[MACE-MPA-0 (machine-learned potential)] Zr₄InBi (Cmmm, orthorhombic), +1% biaxial strain parallel to (100): energy relative to the unstrained cell = 2.592 meV/atom, mean in-plane stress, positive in tension = 1.765 GPa
[r2SCAN meta-GGA] LaHfNO₂ (Pmma, orthorhombic), under 5 GPa pressure: hole mass (harmonic mean over directions) = 0.627 m_e
[PET-OMat-S (machine-learned potential)] Hg₅ZnS₃Se₃ (P3m1, trigonal): volume = 28 Å³ per atom
[GGA-PBEsol] InIrF₆ (R-3, rhombohedral) (remark: doubtful): hole mass (harmonic mean over directions) = 7.459 m_e
[rVV10] CCl₃F₃Ge (C2/m, monoclinic) (remark: doubtful): electron effective mass = 2.02 electron masses
[rVV10] TiCr₂S₆ (C2/m, monoclinic), uniaxially strained by -0.75% along [010]: magnetic moment = 0.5 μB per atom
[DFT-LDA] SrPb2Te3 (P-3m1): volume = 34 Å³ per atom
[HSE06+D3] C₆H₁₈AlCl₃N₂ (Pnma, orthorhombic), uniaxial ε_[100] = +2%, ε_⊥ = 0: calculated band gap = 7.3 eV
[r2SCAN meta-GGA] ordered Cd₀.₇₅Mg₀.₂₅S₀.₅Te₀.₅ (Pmm2, orthorhombic): volume = 29 Å³ per atom
[PET-OMat-S (machine-learned potential)] Sc₂Se₂Te (Immm, orthorhombic): bulk modulus = 44 GPa
[GGA-PBEsol] IrCo2CuGa4 (R-3m): elastic constant C33 = 320.6 GPa, elastic constant C44 = 23.10 GPa, Poisson's ratio (Hill average) = 0.422, longitudinal speed of sound in a polycrystal = 4.601 km/s, transverse speed of sound in a polycrystal = 1.690 km/s, elastic Debye temperature = 246.4 K
[DFT-LDA] CdGe₃Se₂Te₂ (R3m, rhombohedral) (remark: doubtful: it includes the strain energy of another functional's geometry): formation energy = -0.2 eV per atom
[SevenNet-0 (machine-learned potential)] Li₆H₂ClF₃ (Cm, monoclinic) (remark: doubtful: it relaxed to a cell whose proportions differ from the given one's by over 8%): bulk modulus = 45 GPa
[DFT-LDA] carbon diselenide (CSe₂) (Cmce, orthorhombic): calculated band gap = 1.3 eV
[r2SCAN meta-GGA] ZrFeCo4 (F-43m), -3.6% biaxial strain in the (001) plane: density of states within about 0.2 eV of the Fermi level = 0.765 states/eV per atom, spin polarisation near the Fermi level = -47.23 %, largest spin moment on one atom = 3.084 μB, orbital moment of the most magnetic element = 0.068 μB, energy relative to the unstrained cell = 21.75 meV/atom, mean in-plane stress, positive in tension = -8.294 GPa
[TASK] AgCu₂PSe₄ (P-42m, tetragonal): electron effective mass = 0.80 electron masses